Computed values

Formula & Symmetry & Functional & Result \\
\hline
rhombohedral MgRuO3 & R-3 & PET-OMat-S (machine-learned potential) & lowest optical phonon at the zone centre (negative if imaginary) 132.1 cm⁻¹ \\
rhombohedral MgCuO2 & R-3m & GGA-PBEsol & net moment 0.25 μB per atom \\